Calculations on Be₃MgTe₄ (space group Pmn2₁) with HSE06 hybrid DFT yield a calculated minimum direct band gap of 3.04 eV and a calculated band gap in the presence of spin-orbit coupling of 2.75 eV. With HSE06 hybrid DFT, we obtain for Bi₂OSr₄ (space group P2₁/c) a calculated minimum direct band gap of 1.03 eV. With HSE06 hybrid DFT, we obtain for As2O5 (space group Pnma) a calculated minimum direct band gap of 3.67 eV and a calculated band gap in the presence of spin-orbit coupling of 3.31 eV. Calculations on CsS₆TaTe₂W₃ (space group P6̄m2) with HSE06 hybrid DFT yield a calculated minimum direct band gap of 1.61 eV. With HSE06 hybrid DFT, we obtain for BaFNOSr₂ (space group Pnma) (spin-restricted) a calculated minimum direct band gap of 2.47 eV and a calculated density of 5.10 g/cm3. With HSE06 hybrid DFT, we obtain for Na2HfTe3 (space group C2/m) a calculated minimum direct band gap of 1.76 eV. With HSE06 hybrid DFT, we obtain for skutterudite Sn3Ir2Se3 (space group R-3) a calculated minimum direct band gap of 1.13 eV. Calculations on BO₃Y (space group R3̄c) with HSE06 hybrid DFT yield a calculated minimum direct band gap of 7.08 eV. Calculations on Ni6V2O9 (space group P-31c) with PBE0 yield a calculated minimum direct band gap of 3.73 eV, a calculated density of 6.10 g/cm3 and an energy above the convex hull of competing phases of 44 meV per atom. Calculations on AcCsO₇Ta₂ (space group P4/mmm) with HSE06 hybrid DFT yield a calculated minimum direct band gap of 4.16 eV and a calculated band gap in the presence of spin-orbit coupling of 3.86 eV. With HSE06 hybrid DFT, we obtain for Al₂MgN₄Si (space group Pmn2₁) a calculated minimum direct band gap of 5.81 eV. With HSE06 hybrid DFT, we obtain for Ge₄Lu₇O₂₀Tl (space group P1) a calculated minimum direct band gap of 3.91 eV and a calculated band gap in the presence of spin-orbit coupling of 3.86 eV. With HSE06 hybrid DFT, we obtain for LiCa3RuO6 (space group R-3c) a calculated minimum direct band gap of 2.85 eV. Calculations on Ba₃Ni₂O₉Pt (space group P6₃/mmc) with r2SCAN+U yield a calculated minimum direct band gap of 1.39 eV. With HSE06 hybrid DFT, we obtain for CdIn₂P₄Si (space group I4̄) a calculated minimum direct band gap of 1.70 eV, a calculated band gap in the presence of spin-orbit coupling of 1.67 eV, a calculated density of 4.39 g/cm3 and an energy above the convex hull of competing phases of 25 meV per atom. With HSE06 hybrid DFT, we obtain for BaSrBe4N4 (space group I4/mcm) a calculated minimum direct band gap of 2.18 eV and a calculated band gap in the presence of spin-orbit coupling of 2.16 eV.